Calculated properties

wurtzite GaN (P63mc), Si on Ga's site next to a vacancy of Ga, charge -1, spin 1/2, about C1 symmetry, nucleus: N with 4 Ga at 1.95 to 1.96 Å, 2.97 Å from the atom with the most spin by DD-PBE0 on HSE06 geometries => isotropic ¹⁴N hyperfine coupling a 4.81 MHz, axial ¹⁴N hyperfine coupling b (A∥ = a + 2b) 2.12 MHz, quadrupole coupling eQVzz/h of ¹⁴N 0.06 MHz, net spin on the atom (in its Voronoi cell) 0.037 electrons
the reaction TaNBr* → TaBr* + N* on N-terminated ε-TaN(10-11) by harmonic transition-state theory on r²SCAN+rVV10//rev-vdW-DF2 (remark: the same calculation in rev-vdW-DF2 missed its lab check on barriers; the saddle has no imaginary mode on a rigid slab) => log10 of the forward rate constant in s⁻¹ (200 °C) -3.0, log10 of the forward rate constant in s⁻¹ (300 °C) -0.2, log10 of the forward rate constant in s⁻¹ (400 °C) 1.8, log10 of the backward rate constant in s⁻¹ (300 °C, per site at unit coverages) 8.4
corundum (alumina), As-for-O substitution, charge 0, spin 1/2, about C2 symmetry, nucleus: Al with 6 O at 1.86 to 1.97 Å, 4.72 Å from the atom with the most spin, mean of 2 alike by PBEsol on HSE06 geometries (remark: the isotropic part lacks core polarization) => isotropic ²⁷Al hyperfine coupling a 16.6 MHz, axial ²⁷Al hyperfine coupling b (A∥ = a + 2b) 1.56 MHz
substitutional Co on Sc sites at the Σ5 (210)[001] STGB in L1₂ Al3Sc, solute concentration per unit boundary area: 0.89 nm⁻² by DFT-r2SCAN (remark: not checked against measurements) => segregation energy from the same sort of site in bulk Al3Sc (negative if bound) (most stable site) -1.09 eV
Ni(CO)4/Ni(111) adsorption system by optB88-vdW//rev-vdW-DF2 (remark: the same calculation in rev-vdW-DF2 missed its lab check on binding energies; some starts fell apart, so it may be short-lived) => harmonic free energy of adsorption at 10 Pa (200 °C) -1.40 eV, harmonic free energy of adsorption at 10 Pa (300 °C) -1.14 eV, harmonic free energy of adsorption at 10 Pa (400 °C) -0.88 eV
a-HfO2 with an OH site density of 6.7 sites/nm², reaction O-H* + Hf(NMe2)4 → O-Hf(NMe2)3* + HNMe2 (Hf(NMe2)4 = tetrakis(dimethylamido)hafnium) at a full inhibitor layer of ethanol (bound by EtOH + OH* → C2H5O* + H2O; 5.9 per nm²), 10 Pa gas pressure, 1.19 nm² cell by transition-state theory on HSE06-D3(BJ)//r²SCAN+rVV10 (remark: not checked against measurements; a lower path may exist; from a constrained structure, not a true saddle; one patch of a glass that a learned potential made; the final products' energy is unknown; with estimated vibrations) => log10 of the net rate per site in s⁻¹, ignoring competing reactions (150 °C) -47.9, log10 of the net rate per site in s⁻¹, ignoring competing reactions (250 °C) -39.8, log10 of the net rate per site in s⁻¹, ignoring competing reactions (350 °C) -34.3
a free-standing (001) film of 6 cation layers cut from brookite (Pbca) TiO2, indexed on a 9.2 × 5.4 × 5.1 Å cell, with 3 H2O taken up on each face per 50 Å² cell by r²SCAN+rVV10 (remark: not checked against measurements) => spacing between cation layers 1 and 2 (counted from the surface, mean of both faces) 2.561 Å, spacing between cation layers 2 and 3 (counted from the surface, mean of both faces) 2.563 Å, spacing between cation layers 3 and 4 (counted from the surface, mean of both faces) 2.554 Å
one H2O molecule incorporated in a-In2O3 (intact or as two OH groups), average over sites adjacent to voids by DFT-r2SCAN (remark: a learned potential made the glass; not checked against measurements, and a related check on crystals missed) => energy as two hydroxyls less that as the whole molecule -0.68 eV
alpha-quartz silica, Si-site vacancy, total magnetic moment 0 μB for q = -2 and 1 μB for q = -3 by HISS (remark: a lower electronic state was found; an unsure charge correction; one vibration describes it poorly; from an extrapolated curve; such barriers missed their lab check, and real ones can be far lower) => Marcus capture barrier (electron capture at charge -2) 0.16 eV
La2Rh7 (R-3m), r2SCAN lattice parameters and atomic positions by r²SCAN + Boltzmann transport with a constant relaxation time (remark: this method missed its lab check on Hall coefficients for a constant mean free path; so anisotropic that a polycrystal's value can lie far from the mean) => ordinary weak-field Hall coefficient at 295 K (negative if electron-like) (field along a) 0.257 ×10⁻¹⁰ m³/C, ordinary weak-field Hall coefficient at 295 K (negative if electron-like) (field along c) 1.69 ×10⁻¹⁰ m³/C, ordinary weak-field Hall coefficient at 295 K (negative if electron-like) (averaged over directions) 0.736 ×10⁻¹⁰ m³/C
gas-phase reaction WCl5(NHMe) → WCl5 + NHMe by a collision-limit estimate on ωB97M(2)//PBE0-D3(BJ) (remark: not checked against measurements; spin-orbit coupling is treated only roughly) => log10 of an upper bound on the high-pressure rate constant in s⁻¹ (200 °C) -6.6, log10 of an upper bound on the high-pressure rate constant in s⁻¹ (300 °C) -2.3, log10 of an upper bound on the high-pressure rate constant in s⁻¹ (400 °C) 0.8
isolated neutral He–Ta atom pair, pair potential normalized to the Coulomb repulsion of the bare nuclei, lowest electronic state obtained by scalar-relativistic r²SCAN (remark: not checked against measurements; lacks spin-orbit coupling, which matters here) => screening function (1.2 Å apart) 0.00477, screening function (1.3 Å apart) 0.00322, screening function (1.4 Å apart) 0.00216, screening function (1.5 Å apart) 0.00147, screening function (1.6 Å apart) 0.00101, screening function (1.8 Å apart) 0.000549
TiCl4* on Si-terminated TiSi(210) (cell axes b < c < a) by detailed balance with unit sticking on RPBE//rev-vdW-DF2 (remark: the same calculation in rev-vdW-DF2 missed its lab check on binding energies) => log10 of the desorption rate constant in s⁻¹ (200 °C) 9.8, log10 of the desorption rate constant in s⁻¹ (300 °C) 11.0, log10 of the desorption rate constant in s⁻¹ (400 °C) 11.9
CH2CH* dissociation to CH2C* + H* on the TiN(100) surface exposing both N and Ti by r²SCAN+rVV10//rev-vdW-DF2 (remark: the same calculation in rev-vdW-DF2 missed its lab check) => activation barrier from the adsorbed reactant 1.21 eV
Mo_3/NiAl(110) (clean surface), most favorable lying-down configuration by r²SCAN+rVV10 => shortest Mo-Mo distance within the cluster 2.31 Å, shortest distance to a surface Ni atom 2.51 Å, net Bader charge on the cluster -0.17 e, net Hirshfeld spin moment on the cluster 0.0 μB, adhesion energy against the free cluster frozen in this shape (positive if bound) 8.33 eV
a-InGaZnO (In:Ga:Zn = 2:1:1), In atom (bonded to 5 O at 2.02 to 2.22 Å), pristine, quenched model 6 by r²SCAN with semicore states (remark: such values missed their lab check, which had only other elements; a learned potential made the glass) => quadrupole coupling C_Q of ¹¹⁵In 346 MHz